Simulation summary

DFT (PBEsol) run on CaMgSc4O8 (space group R3m), Ag substituting for Ca, 1 in 4 finished: substitution energy E_sub = 6.54 eV
DFT (PBEsol) run on monoclinic NbTi₅C₆ (space group C2/m, #12) finished: bulk elastic modulus = 277 GPa